α-Al2O3, point defect Na_{Al}, charge 0, spin 1, about C1 symmetry, nucleus: O with 3 Al at 1.87 to 1.96 Å and 1 Na at 2.11 Å, with the most spin, mean of 2 alike / r²SCAN on HSE06 geometries (remark: in a test radical the isotropic part was over 25% off the all-electron value) / isotropic part of the ¹⁷O hyperfine tensor: -39.5 MHz / A_dip(¹⁷O) (A∥ = A_iso + 2A_dip): -46.1 MHz
monoclinic HfO2, nearest-neighbor N_{O}–Cu_{i} pair, charge +1, spin 1/2, on the O site with 3 Hf at a mean 2.08 Å, about C1 symmetry, nucleus: O with 1 Cu at 1.94 Å and 3 Hf at 2.13 to 2.19 Å, 1.94 Å from the atom with the most spin / DD-PBE0 on HSE06 geometries / isotropic part of the ¹⁷O hyperfine tensor: -23.9 MHz / A_dip(¹⁷O) (A∥ = A_iso + 2A_dip): -11.6 MHz / nuclear quadrupole coupling constant of ¹⁷O: -2.92 MHz / Voronoi spin population of the atom: 0.061 electrons